First-principles data

We ran PBEsol on ordered CdS0.5Te0.5 (space group P3m1, No. 156) (+1.5% biaxial strain in the (0001) plane, other dimensions held) and found that its lowest optical-branch frequency at the BZ center (negative for an imaginary mode) is 32.25 1/cm.
When CaAu2In (space group Fm-3m, No. 225) (on the lattice of YAu2In) is calculated with PET-OMAD-S (machine-learned potential), the lowest optical-branch frequency at the BZ center (negative for an imaginary mode) is 54.89 1/cm.
When TaMo (space group Pm-3m) (+5.4% shear strain between [001] and [110]) is calculated with PBEsol, the lowest optical-branch frequency at the BZ center (negative for an imaginary mode) is 223.4 1/cm.
When ordered Mo0.5W0.5TiO4 (space group Cm, No. 8) is calculated with PET-MAD-S 1.6 (machine-learned potential), the lowest optical-branch frequency at the BZ center (negative for an imaginary mode) is 119.0 1/cm.
When LuTiO2S (space group P4/mmm, No. 123) is calculated with MACE-MPA-0 (machine-learned potential), the lowest optical-branch frequency at the BZ center (negative for an imaginary mode) is -206.3 1/cm.
When Hf2Nb3N5 (space group R-3m, No. 166) is calculated with PET-OMAD-S (machine-learned potential), the lowest optical-branch frequency at the BZ center (negative for an imaginary mode) is 84.71 1/cm.
We ran LDA on 2H-tungsten(IV) selenide and found that its lowest optical-branch frequency at the BZ center (negative for an imaginary mode) is 25.86 1/cm.
We ran PET-MAD-S 1.6 (machine-learned potential) on AsGa4AlN6 (space group P3m1, No. 156) and found that its lowest optical-branch frequency at the BZ center (negative for an imaginary mode) is -31.94 1/cm.
We ran LDA on 1T-tin(IV) sulfide (+0.5% biaxial strain in the (0001) plane) and found that its lowest optical-branch frequency at the BZ center (negative for an imaginary mode) is 202.5 1/cm.
We ran PET-MAD-S 1.6+D3(BJ) (machine-learned potential) on antifluorite dipotassium sulfide and found that its lowest optical-branch frequency at the BZ center (negative for an imaginary mode) is 130.2 1/cm.
When NbCrN (space group P4/nmm) is calculated with PBE, the lowest optical-branch frequency at the BZ center (negative for an imaginary mode) is 135.5 1/cm.
We ran PET-OMat-S (machine-learned potential) on In5Al2P4As3 (space group R3m, No. 160) and found that its lowest optical-branch frequency at the BZ center (negative for an imaginary mode) is 28.19 1/cm.
When MgCu5S3Se3 (space group P3m1, No. 156) is calculated with PET-MAD-S 1.6 (machine-learned potential), the lowest optical-branch frequency at the BZ center (negative for an imaginary mode) is 28.06 1/cm.
We ran PBEsol on GaP (space group R-3m) (-0.5% biaxial strain in the (11-20) plane) and found that its lowest optical-branch frequency at the BZ center (negative for an imaginary mode) is 67.56 1/cm.
When LaScAl2O6 (space group I-42m, No. 121) is calculated with PBEsol, the lowest optical-branch frequency at the BZ center (negative for an imaginary mode) is -209.2 1/cm.
We ran SevenNet-0 (machine-learned potential) on MgSnAs2 (space group R3m, No. 160) and found that its lowest optical-branch frequency at the BZ center (negative for an imaginary mode) is 54.64 1/cm.